First-principles data

According to mTASK, Rb3Cu2Ge2Cl13 (space group Pmm2) has a computed direct–fundamental gap difference E_dir − E_g with the mTASK functional of 0.06 eV.